First-principles data

- Cu4Mg3Ge4 [No. 71]: r2SCAN meta-GGA formation energy from the elements -0.1 eV/atom
- RuCoYSi2 [No. 119]: r2SCAN meta-GGA formation energy from the elements -0.9 eV/atom
- Ni2Sc5Y [No. 63]: r2SCAN meta-GGA formation energy from the elements -0.2 eV/atom
- CaCu2In [Pnma]: r2SCAN meta-GGA formation energy from the elements -0.2 eV/atom
- SrBiSb [Cmcm]: r²SCAN+rVV10 formation energy from the elements -0.8 eV/atom
- In2Ni4LaCa [No. 25]: r2SCAN meta-GGA formation energy from the elements -0.4 eV/atom
- EuNaB12 [No. 225]: r2SCAN meta-GGA formation energy from the elements -0.3 eV/atom
- Ga3Ir2NiZr3 [No. 189]: r2SCAN meta-GGA formation energy from the elements -0.9 eV/atom
- TiPtSr2O6 [No. 14]: r2SCAN meta-GGA formation energy from the elements -2.6 eV/atom
- HfPuO3 [No. 62]: r2SCAN meta-GGA formation energy from the elements -3.4 eV/atom
- CoZrHf2 [No. 63]: r2SCAN meta-GGA formation energy from the elements -0.1 eV/atom
- KHgF3 [Pm-3m]: r2SCAN meta-GGA formation energy from the elements -2.1 eV/atom
- In4Au3MgBa2 [No. 115]: r2SCAN meta-GGA formation energy from the elements -0.6 eV/atom
- Pb2Sb2S5 [No. 62]: r²SCAN+rVV10 formation energy from the elements -0.5 eV/atom
- LiWSbO6 [Pbcn]: r2SCAN meta-GGA formation energy from the elements -2.1 eV/atom
- AlNiNb [No. 74]: r2SCAN meta-GGA formation energy from the elements -0.5 eV/atom
- SnCr2Cs3Cl9 [No. 5]: r²SCAN+U+rVV10 formation energy from the elements -1.7 eV/atom
- Nb2LaFrO7 [No. 123]: r2SCAN meta-GGA formation energy from the elements -3.1 eV/atom
- Zn4Mg5 [No. 193]: r2SCAN meta-GGA formation energy from the elements 0.0 eV/atom
- Ag2RbTeCl8 [No. 2]: r²SCAN+rVV10 formation energy from the elements -0.9 eV/atom
- C18H36B20Cu2 [No. 2]: r²SCAN+rVV10 formation energy from the elements -0.1 eV/atom
- InRh5Fe4 [No. 123]: r2SCAN meta-GGA formation energy from the elements -0.3 eV/atom
- Cu6SrP2 [No. 123]: r2SCAN meta-GGA formation energy from the elements -0.4 eV/atom
- BiYCeO2 [No. 107]: r2SCAN meta-GGA formation energy from the elements -2.9 eV/atom